Computed values

- near-interfacial regular Si-O bond in model 2 of the amorphous SiO2/InGaZnO4 stack, both layers being amorphous, 2.1 Å into the amorphous SiO2 from interface 1, total charge 0, reaction: Si-O + HCl → Si-Cl + H-O: r²SCAN (remark: one path at one site in one model; may include a change elsewhere in the stack; not checked against measurements) barrier for the forward reaction 1.53 eV, reverse barrier 0.27 eV, EFS − EIS 1.26 eV
- dangling bond on a Si atom back-bonded to three O atoms near the interface between nitrided SiO2 and Si(001), 5.8 Å into the amorphous SiO2 from interface 1, total charge 0, reaction: Si• + H2 → Si-H + H: HISS (remark: one path at one site in one model; the same calculation in HSE06 missed its lab check) barrier for the forward reaction 0.41 eV, reverse barrier 0.29 eV, EFS − EIS 0.13 eV
- a Si dangling bond (backed by two Si and one O) near the interface of HfO2/SiO2 on Si(001), 0.6 Å into the Si from interface 1, the upper (001) face of Si against SiO2, total charge 0, reaction: Si-H → bare Si + H in a nearby bond: r²SCAN (remark: one path at one site in one model; the same calculation in HSE06 missed its lab check) barrier for the forward reaction 3.01 eV
- near-interface dangling-bond defect on a C atom bonded to three Si atoms, in SiO2 on the polar (0001)/(000-1) surfaces of 4H-SiC, 0.8 Å into the 4H-SiC from interface 2, the C face, (000-1), of 4H-SiC against SiO2, total charge -1, reaction: C-H + H in a bond of the channel → bare C + H2: r²SCAN (remark: one path at one site in one model; the same calculation in HSE06 missed its lab check) barrier for the forward reaction 1.03 eV, reverse barrier 0.86 eV, EFS − EIS 0.17 eV